Computed values

sinoite (disilicon dinitride oxide), O monovacancy, charge -1, spin 1/2, about C1 symmetry, nucleus: Si with 1 O at 1.64 Å and 3 N at 1.72 to 1.74 Å, 3.18 Å from the atom with the most spin | HSE06 (remark: the isotropic part lacks core polarization) | isotropic part of the ²⁹Si hyperfine tensor: -60.5 MHz | A_dip(²⁹Si) (A∥ = A_iso + 2A_dip): -2.17 MHz
Si nitride Si-N bond cleavage by H₂PO₄⁻ (Si(NH₂)₃-NHSiH₃ cluster, aqueous phase), 3 further explicit waters, etchant at 1 mol/L, associative path | r2SCAN-D4/SMD//B3LYP-D4 (remark: this method missed its lab check; the change with temperature is unreliable; probably overstates the barrier, as another protonated group would leave first; ωB97M-V's Si-N barriers are far below those from measured etch rates) | log10 of the per-bond transition state theory rate in s⁻¹ at 80 °C in 1 M etchant: 6.0 | log10 of the per-bond transition state theory rate in s⁻¹ at 160 °C in 1 M etchant: 6.5
ScAl₇N₈ (No. 8), Ti substituting for Sc, an ordered alloy, with the pure elements as reservoirs | r2SCAN with HSE06 band edges (remark: not checked against measurements) | formation energy with the Fermi level at midgap: -0.17 eV | q minimizing the formation energy E_f(q) at E_F = E_g/2 above the VBM: 1 e
the reaction AlH2I* → AlH2* + I* on Al/Ir-terminated IrAl(110) | rev-vdW-DF2 (remark: the barrier may be far too high, as the path may not begin at the reactant's lowest pose; the saddle is mainly another motion than the bond's breaking) | transition-state Al–I bond length for the bond being broken: 2.53 Å | imaginary frequency of the transition state (magnitude, rigid slab): 34 cm⁻¹ | total net Bader charge of the adsorbed species in the TS geometry: 0.44 e | zero-point energy correction to the forward activation energy: -0.01 eV
Al₂Y (No. 227), r2SCAN structure | r2SCAN + Boltzmann transport with a constant mean free path (remark: not checked against measurements) | orbital MR (B ⊥ I, Bλ = 100 T nm, three-axis average): 2.0 % | orbital MR (B ⊥ I, Bλ = 1000 T nm, three-axis average): 51 % | longitudinal orbital MR (three-axis average, field × mean free path = 100 T nm): 1.2 % | longitudinal orbital MR (three-axis average, field × mean free path = 1000 T nm): 21 %
neutral loss of OH on electron ionization of gaseous RuO(OH)₂ (products: RuO(OH)⁺ + OH + 2 e⁻) | PBE0-D3(BJ)//ωB97X-D3(BJ) (remark: not checked against measurements; a ground state's spin is unsure) | thermodynamic threshold (T = 0 K): 11.91 eV
gas-phase reaction Zr(tBu)(OMe)3 → ZrH(OMe)3 + Me2C=CH2 | ωB97M(2)//PBE0-D3(BJ) (remark: not checked against measurements) | one-step enthalpic barrier at 298 K: 141.2 kJ/mol
zincblende aluminum arsenide (No. 216), H interstitial, charge -1, no free-carrier scattering | HSE06 (partly with r2SCAN force constants) + T-matrix and Boltzmann transport (remark: the same calculation in r2SCAN missed its lab check on dopants that give free carriers; the defect's scattering is probably a little low) | concentration of defects at which the phonon thermal conductivity at 300 K falls by 10%: 4e+18 per cm³ | concentration of defects at which the phonon thermal conductivity at 300 K falls by 50%: 5.8e+19 per cm³
CHCHC adsorbate on Ru(101̄1) | rev-vdW-DF2 | net charge of the adsorbed species by Bader analysis: -0.92 e | adsorption-induced work function change at a coverage of one adsorbate per 0.93 nm²: -0.54 eV | highest unscaled harmonic adsorbate frequency ω_max: 2998 cm⁻¹
the aqueous cleavage of the Si-O bond of Si(OSi(OH)3)(OH)2-OSi(OH)3 (a cluster model of SiO2) by water, 3 further explicit waters, in pure water, associative path | ωB97M-V/C-PCM//B3LYP-D4 (remark: this method missed its lab check; the change with temperature is unreliable) | common logarithm of the transition-state theory (TST) rate per bond per second in pure water at 80 °C: -1.1 | common logarithm of the transition-state theory (TST) rate per bond per second in pure water at 160 °C: -0.5
Si on Ru's site in a stack of amorphous HfO2 between Ru(0001) electrodes, in the electrode's outer plane at interface 1, at a site bonded to 1 Hf + 9 Ru, 10.5×10¹³ per cm² | HSE06 (remark: one site in one model; run without spin) | q_B(Si), the net Bader charge: 0.15 e
layered hexagonal (held flat) ZnO with Mg on 8.33% of the cation sites, stress-free, one quasi-random Zn44Mg4O48 cell | LDA (remark: not checked against measurements) | energy above the wurtzite phase: 106.6 meV per formula unit
H–Si(100)(2×1) with one Si–H bond per dimer atom, band of the symmetric Mo-Cl stretch of Cl bonded to Mo (mixed with the motion of the slab's own bonds; one mode per cell) at the reacting site after the step Si-H* + MoCl5 → Si-MoCl4* + HCl, 1.2 nm² cell | r2SCAN+rVV10 (remark: not checked against measurements; this method's intensities are noisy on Si and Ge, and weak ones by twofold or more; the product may have lower forms; less sure, as it couples to atoms that were held) | IR intensity per cell with the field normal to the surface: 16 km/mol
amorphous 1:1:2 indium-gallium-zinc oxide, Ga atom (bonded to 4 O; 3.42 Å from the defect) at an O vacancy (charge +2; the missing O was bonded to 2 In and 2 Zn; nearest metals Zn at 2.0 Å, In at 2.4 Å, In at 2.4 Å, Zn at 3.0 Å and Ga at 3.4 Å) | r²SCAN (remark: not checked against measurements; a learned potential made the glass; includes a lasting rearrangement of the glass; without the cell's charged background, about 0.2 eV higher per unit of positive charge; with the core hole its sign may differ) | initial-state ΔBE(Ga 1s) vs. the Ga mean in the defect-free film: -0.06 eV | initial-state contribution to the Ga 1s binding energy shift, referenced to the same atom with no defect present: 0.39 eV
free pair of neutral iodine and cesium atoms, lowest electronic state found, relative to the separate atoms | scalar-relativistic PBE0 (remark: not checked against measurements) | two-body interaction energy at 2.4 Å separation: 0.444 eV | two-body interaction energy at 2.6 Å separation: -1.732 eV | two-body interaction energy at 2.8 Å separation: -2.878 eV
copper dialuminide (No. 140), suspended (101)-oriented film, 0.75 nm in thickness,, 12 atomic layers, both faces Al-terminated and cut 0.34 Å above the next Cu layer, 300 K, current along [1-1-1] | RPBE on rescaled r2SCAN geometries (remark: not checked against measurements) | ballistic conductance per unit width at E − E_F = -0.2 eV: 6.50 G₀/nm | ballistic conductance per unit width at E − E_F = -0.1 eV: 6.05 G₀/nm | ballistic conductance per unit width at E − E_F = +0.1 eV: 6.97 G₀/nm | ballistic conductance per unit width at E − E_F = +0.2 eV: 7.72 G₀/nm
Fe(CO)₄ + H₂ → FeH₂(CO)₄ (gas phase, oxidative addition) | PBE0-D3(BJ)//ωB97X-D3(BJ) (remark: the same calculation in ωB97M-V missed its lab check on activation energies) | singlet TS enthalpy at 298 K with respect to the isolated reactants (step 2 of 2): -54.0 kJ/mol
HI on Al/Co-terminated CoAl(110) | rev-vdW-DF2 | shortest interfacial I–Co bond, adsorbate I to surface Co: 2.55 Å | length of the I–H bond in the adsorbed state: 1.67 Å
adsorbed HCHO on clean RuAl(110), coverage 1.00 per nm², intact | RPBE | closest bonding distance of adsorbate C to surface Ru: 2.17 Å
H-transfer step from adsorbed PH₂ to the Rh(111) surface, PH₂* → PH* + H* | rev-vdW-DF2 (remark: this method missed its lab check; the saddle is mainly another motion than the bond's breaking) | activation barrier relative to the adsorbed reactant: 0.08 eV
BHOC(CH3)(CHC(CH3)(O)) adsorbed on Ir(111) | RPBE//rev-vdW-DF2 (remark: the same calculation in rev-vdW-DF2 missed its lab check; some starts fell apart, so it may be short-lived) | formation energy with BH₃(g), H₂O(g), CH₄(g) and H₂(g) as reference species: 4.80 eV
one germanium atom replacing a host atom 1.7 Å beneath the (100) face of ferromagnetic nickel | rev-vdW-DF2 (remark: this method missed its lab check on pure metals) | energy to replace one nickel atom with germanium, using solid germanium and ferromagnetic solid nickel as reservoirs: -0.80 eV | ΔE_seg (this site minus the equivalent site at 5.2 Å depth): 0.09 eV
amorphous 2:1:2 indium-gallium-zinc oxide, metal with a share of the trapped electrons at an O vacancy (charge 0) | LAK on r2SCAN geometries (remark: such values missed their lab check; a learned potential made the glass; some sites may ionize in a larger cell) | arithmetic mean of the unsigned ⁶⁷Zn quadrupole couplings C_Q (eQV_zz/h) at 7 such zinc sites: 23.3 MHz | min abs(C_Q) of ⁶⁷Zn over 7 sites where the atom is Zn: 15.3 MHz | maximum absolute nuclear quadrupole coupling constant C_Q of zinc-67 among 7 sites where that atom is zinc: 37.7 MHz | 1σ dispersion in the magnitude of C_Q (e²qQ/h) for ⁶⁷Zn over 7 zinc sites: 7.5 MHz | mean absolute ⁷¹Ga quadrupolar coupling constant C_Q over 11 sites where that atom is Ga: 19.9 MHz | smallest absolute ⁷¹Ga NQCC (C_Q) across 11 sites where that atom is Ga: 11.3 MHz
cyclo[C(CH₂CH₃)CH₂CH₂CH₂CH](ads) on NiSi₂(111), Si-terminated | rev-vdW-DF2 | shortest interfacial C–Si bond, adsorbate C to surface Si: 1.96 Å | r_max(C–C), adsorbate-internal bonds: 1.61 Å